{"formula": "GdTlS2", "sg": "R-3m", "xc": "DD-r2SCANH", "calculated widest gap near the Fermi level [eV]": 2.099, "calculated gap between filled and empty levels [eV]": 2.099, "largest spin moment on one atom [μB]": 7.022}
{"formula": "Cd6HgS3Te4", "sg": "R3m, no. 160", "case": "neutral S vacancy (V_S) (site 3 of 3), 42-atom cell", "xc": "HSE06", "calculated widest gap near the Fermi level [eV]": 0.577, "calculated gap between filled and empty levels [eV]": 0.577}